Simulation summary

We ran GGA-PBEsol on LaCoGe (P4/nmm) (keeping the LaCoSi lattice) and found that its mean distance to the closest neighbouring atom is 2.575 Å and its ⟨dNN⟩ (Ge site, 4-fold coordination) is 2.362 Å.

We ran B1WC on AgBC4N4 (P-43m) (at 3 GPa) and found that its computed Eg (direct) is 5.825 eV.

We ran GGA-PBEsol on UCuSb (P63/mmc) and found that its enthalpy of formation is -0.05 eV per atom.

When Ba2GaTaO6 (Fm-3m) is calculated with SCAN, the enthalpy of formation is -3.05 eV per atom.

When CoNi12Ag3 (P4/mmm) is calculated with PET-OMat-S (machine-learned potential), the enthalpy of formation is 0.17 eV per atom.

We ran PBEsol+DMFT on BaV4O6 (P4/mmm) and found that its computed Eg is 0.00 eV.

When Ni12AlSi3 (P4/mmm) (under uniaxial strain of +4.5% in the [001] direction) is calculated with r²SCAN, the atomic volume is 10.7 Å3/atom.

We ran LAK on Sr6SnSiO2 (P4/mmm) (keeping the Ca6SnSiO2 lattice) and found that its electronic density of states near the Fermi level (within about 0.2 eV) is 0.031 states/eV per atom.

We ran DFT-LDA on CoCu3 (Cmmm) and found that its magnetization M is 0.30 μB/atom.

We ran r2SCAN+D3(BJ) on NbP6O12 (R-3) (+2.4% (0001) biaxial strain) and found that its atomic volume is 15.0 Å3/atom.

We ran mBJ on IrSbP (P21/c) (+1.6% biaxial strain in the (001) plane) and found that its CBM effective mass is 0.44 m_0.

When MgAg2GeS4 (I-42m) is calculated with PBEsol+D3, the hole conductivity effective mass (directional harmonic mean) is 0.442 m_0.